DFT results

Task: estimate the r2SCAN+rVV10 result for rhombohedral Rb4LaNd3Se8 (R-3m).
Answer: electron effective mass in the ab plane 0.55 m_e and effective mass of electrons along the crystallographic c axis 0.75 m_e

Q: What does r2SCAN+rVV10 give for monoclinic K2MgP2S6 (P21/c)?
A: The electron effective mass m_e* along the b direction is 0.84 m_e, the electron m* (∥ a) is 0.84 m_e and the effective mass of electrons along the ab-plane normal is 2.2 m_e.

Task: estimate the r2SCAN+rVV10 result for triclinic C16H32In2N4 (P-1).
Answer: electron effective mass at 22° from the a axis 3.7 m_e, electron effective mass m* along a direction tilted 19° from the reciprocal axis b* 4.7 m_e and electron effective mass at 12° from the normal to the ab plane 16 m_e

Q: What does r2SCAN+U give for monoclinic Cs2WBrF6 (C2/m)?
A: The electron effective mass m_e* along the b direction is 20 m_e.

Q: What does r2SCAN+rVV10 give for orthorhombic Cs2MnSiS4 (Fddd)?
A: The electron effective mass m_e* along the b direction is 2.4 m_e, the electron m* (∥ a) is 3.9 m_e and the effective mass of electrons along the crystallographic c axis is 9.1 m_e.

Q: What does r2SCAN meta-GGA give for tetragonal Li3US4 (I4/mmm)?
A: The electron effective mass in the ab plane is 3.4 m_e and the effective mass of electrons along the crystallographic c axis is 13 m_e.

Q: What does r2SCAN+rVV10 give for triclinic C12H9CdCl2N3 (P-1)?
A: The effective electron mass along a direction 9° from [010] is 4.0 m_e, the electron effective mass at 20° from the a axis is 11 m_e and the electron effective mass at 16° from the normal to the ab plane is 30 m_e.

Q: What does r2SCAN+rVV10 give for trigonal ordered K0.5Li0.5I0.5Br0.5 (P3m1)?
A: The electron effective mass in the ab plane is 0.35 m_e and the effective mass of electrons along the crystallographic c axis is 0.46 m_e.